Computed values

compound; space group; system; functional; remark; ΔE_f [eV]
In4Se3S; Pm; neutral S vacancy, 32-atom cell, from the pure elements; DFT-LDA; -; 2.56
ordered InGaS₀.₅Te₂.₅; Cm, monoclinic; V_Te⁰ (next to 2 In), 30 atoms per supercell, pure elements as reference; r²SCAN; -; 0.91
ordered In₀.₆₂₅Ga₀.₃₇₅As₀.₆₂₅Sb₀.₃₇₅; Cm, monoclinic; Inᵢ⁰, 48 atoms per supercell, pure elements as reference; r²SCAN; doubtful; 2.06
CaNiSrZn; R3m, rhombohedral; V_Zn⁰, 28 atoms per supercell, pure elements as reference; HSE; doubtful: it includes the strain energy of another functional's geometry; 1.07
CaPdIn5; P4/mmm; neutral N interstitial, 28-atom cell, from the pure elements; r²SCAN+rVV10; doubtful; 0.50
Al₂Mo₅Ru; P4̄m2, tetragonal; Al_Ru⁰, 32 atoms per supercell, pure elements as reference; GGA-PBEsol; -; 0.66
OScTi; P4/nmm, tetragonal; V_Sc⁰, 24 atoms per supercell, pure elements as reference; SevenNet-0 (machine-learned potential); -; 1.22
Al₂C₄NbTi₅; P3m1, trigonal; V_Nb⁰, 48 atoms per supercell, pure elements as reference; GGA-PBEsol; -; 5.06
copper(III) fluoride; Im3̄, cubic; V_F⁰, F-rich limit, 32-atom supercell; PET-MAD-S 1.6 (machine-learned potential); -; 1.67
ordered W₀.₄Mo₀.₆S₀.₈Se₁.₂; Cm, monoclinic; S_Se⁰ (site 6 of 6), 30 atoms per supercell, pure elements as reference; HSE06+D3(BJ); doubtful: it includes the strain energy of another functional's geometry; -0.39
CdZn3S3Te; Cm; neutral Te interstitial, 32-atom cell, from the pure elements; PET-MAD-S 1.6 (machine-learned potential); -; 2.08
Y2PdAuAl4; Amm2; neutral Y-on-Pd antisite, 32-atom cell, from the pure elements; HSE; doubtful: it includes the strain energy of another functional's geometry; 4.71